Calculated properties

When holes in X1-lutetium oxyorthosilicate is calculated with r2SCAN with spin–orbit coupling (remark: The holes are so heavy that they may hop rather than move in bands, which the calculation assumes), the highest power factor over relaxation time (300 K) is 9.1 ×10¹⁰ W/(m K² s), the highest power factor over relaxation time (600 K) is 9.1 ×10¹⁰ W/(m K² s) and the highest power factor over relaxation time (900 K) is 8.2 ×10¹⁰ W/(m K² s).

We ran r2SCAN on PdSnS (P213) (at 600 K) and found that its cubic forces at classical thermal displacements percent of harmonic is 25, its four phonon percent of heat carrying phonons scattering is 9 and its tunnelling percent of conductivity is 2.

When BaTaVO6 (barium tantalum vanadium oxide) (P3) is calculated with r2SCAN (remark: without LO-TO splitting), the highest zone-center phonon is 815 cm⁻¹.

When Mg4CdTe5 (magnesium cadmium telluride) (P3m1) (T/K = 300) is calculated with r2SCAN+rVV10, the frequency below which heat is carried in 100 nm grains (50%) is 49 cm-1 and the frequency below which heat is carried in 100 nm grains (90%) is 83 cm-1.

We ran r2SCAN on intermetallic Hf2Ni2InBi (I-42d) and found that its electronic permittivity is 20.6, its ionic permittivity is 5.29, its refractive index is 4.54, its birefringence is 0.024, its reflectance below the gap is 0.408 and its electronic polarisability is 24.0 Å³ per formula unit.

We ran HSE06 with spin–orbit coupling on electrons in BaIn2P2 (P21/m) and found that its Seebeck coefficient at 900 K (doping 1e+18 per cm³) is -517 μV/K, its Seebeck coefficient at 900 K (doping 1e+19 per cm³) is -340 μV/K and its Seebeck coefficient at 900 K (doping 1e+20 per cm³) is -158 μV/K.

We ran r2SCAN on MgPdF6 (R-3) (at 600 K) and found that its frequency below which heat is carried (50%) is 67 cm-1 and its frequency below which heat is carried (90%) is 173 cm-1.

We ran r2SCAN on MgZn3S4 (magnesium zinc sulfide) (I-42m) (remark: signs depend on the cell's orientation) and found that its piezoelectric stress coefficient (e14) is -0.19 C/m² and its piezoelectric stress coefficient (e36) is -0.18 C/m².

When hexagonal YGaO3 (P63cm) is calculated with r2SCAN, the electronic permittivity is 3.90, the ionic permittivity is 8.45, the refractive index is 1.98, the birefringence is 0.004, the reflectance below the gap is 0.108 and the electronic polarisability is 7.22 Å³ per formula unit.

When Na2Co(SeO4)2·2H2O (P-1) is calculated with r2SCAN+U, the mean on site force constant (Na) is 41 N/m, the mean on site force constant (Co) is 183 N/m, the mean on site force constant (H) is 252 N/m, the mean on site force constant (Se) is 941 N/m and the mean on site force constant (O) is 320 N/m.

When La(CN2)Br (P21/m) (T/K = 300) is calculated with r2SCAN, the median free path (heat carriers) is 19 nm, the median speed (heat carriers) is 2.4 km/s and the median lifetime (heat carriers) is 7.8 ps.

When Sc4ZrN5 (scandium zirconium nitride) (Immm) is calculated with r2SCAN, the plasma energy (a) is 4.4 eV, the plasma energy (b) is 4.6 eV and the plasma energy (c) is 3.6 eV.